Calculated properties

Within r²SCAN molecular dynamics, a recoiling As atom in InGaAs2 (CuAu-ordered zinc blende structure, bonded to 2 Ga and 2 In, 144-atom cell at 0 K, kicked along [0.53 -1 -0.79], 57° from pointing at a bonded neighbour, on a line that passes 1.5 Å from the In atom 4.7 Å ahead, one trajectory after a recoil of 11.9 eV) is found to have a ΔE_pot at 62.29 fs (relative to the pristine crystal) of 7.36 eV, a ΔE_pot at 92.08 fs (relative to the pristine crystal) of 8.47 eV, a ΔE_pot at 135.87 fs (relative to the pristine crystal) of 9.35 eV, a ΔE_pot at 203.37 fs (relative to the pristine crystal) of 8.81 eV, a ΔE_pot at 300.87 fs (relative to the pristine crystal) of 9.35 eV and a ΔE_pot at 450.87 fs (relative to the pristine crystal) of 8.62 eV.